- AlMe3 adsorbed on α-quartz SiO2(0001) with 9.7 geminal silanols per nm², intact molecule, surface coverage 0.70 nm^-2: ωB97M-V//r²SCAN+rVV10 (remark: the same calculation in r2SCAN+rVV10 missed its lab check) adsorption energy with respect to half a free trimethylaluminum dimer -0.50 eV
- AlCl3 adsorbed on Si(111), with one OH on each top Si atom, coverage 0.87 per nm², intact: rev-vdW-DF2//r²SCAN+rVV10 (remark: not checked against measurements; an idealized termination) adsorption energy relative to ½ Al$_2$Cl$_6$ -1.16 eV
- one CO molecule on free-standing monolayer h-BN with a ten-atom hole (two fused rings) whose 8 rim atoms each carry one H, the relaxed defect's two sides differ, and one is called the upper: RPBE-D3(0) on r²SCAN+rVV10 geometries (remark: r2SCAN+rVV10 missed its lab check on the few such cases measured) adsorption energy (in its physisorption well on the upper side, negative if bound) -0.148 eV
- H-covered GaN(0001)-(2×2) surface with N adatoms, reaction GaCl(g) → GaCl* (adsorption of a growth species), slab model with a 1.05 nm² lateral cell: r²SCAN+rVV10 (remark: not checked against measurements; a bond of the slab itself opens) energy change on adsorption ΔE -1.76 eV